DFT results

[r2SCAN] Fe3IrLaSb12 (R-3, rhombohedral): G-modulus = 71 GPa, E-modulus = 172 GPa
[r2SCAN] Al3Ga3Te10Tl2 (R32, rhombohedral), temperature: 300: maximum directional lattice thermal conductivity at room temperature from the Boltzmann transport equation with r2SCAN = 0.62 W/mK, Tr(κL)/3 of the isotopically pure material at room temperature (BTE, r2SCAN functional) = 0.46 W/mK, 4-phonon to total scattering rate ratio for heat-carrying modes (phonon BTE, r2SCAN, 300 K) = 12.0 %, MFP below which phonons contribute 50% of κ_lat at room temperature (r²SCAN, BTE) = 42.4 nm, lattice thermal conductivity κa at room temperature from r2SCAN BTE calculations = 0.38 W/mK, κph(300 K) parallel to b from the Peierls–Boltzmann equation at the r²SCAN level = 0.38 W/mK
[r2SCAN+rVV10] Na2N2O3 (P-1), gap: HSE06, wavelength: 589, thickness: 500: computed Kane energy parameter of the lowest vertical band-to-band transition = 0.18 eV
[r2SCAN+rVV10] B6Be3O15Y2 (Cc, monoclinic): bulk modulus K = 159 GPa
[HSE06] Cl3O3Ta2 (Cmmm, orthorhombic): net spin moment = 0.0 Bohr magnetons per atom
[HSE06] MgO4SrZn2 (Pmn21, orthorhombic): computed direct band gap = 3.52 eV, computed energy gap including spin-orbit interaction = 3.52 eV
[r2SCAN] LiSrAlF6 (P-31c): net spin moment = 0.0 Bohr magnetons per atom
[r2SCAN+rVV10] PtSe2Ta2 (I4/mmm, tetragonal): computed band-gap energy = 0.0 eV
[r2SCAN] AsClNi2O4 (I41/amd, tetragonal): heat of formation = -1.2 eV per atom
[r2SCAN] Br6CLa3 (P-1, triclinic): V/N = 35 A^3/atom
[r2SCAN] Mg2SeS (P-4m2), temperature: 300: κph ∥ c (300 K, BTE, r2SCAN) = 17.77 W/mK
[r2SCAN] ZnTiN2 (zinc titanium nitride) (Pna21, orthorhombic), (210)-oriented surface: γ_surf = 1.8 J/m2
[r2SCAN] Ni2AlSi3 (P-4m2): bulk modulus K = 166 GPa
[r2SCAN] TmBO3 (thulium orthoborate) (C2/c, monoclinic): bulk modulus K = 190 GPa
[r2SCAN+U] LiNiAsO4 (Pnma), (011) surface: γ_surf = 1.0 J/m2
[r2SCAN+rVV10] Al4AsSb3 (P-43m, cubic): ρ = 4.14 g/cc, ΔE vs. competing phases = 25 meV per atom, cohesive energy per atom = 3.61 eV per atom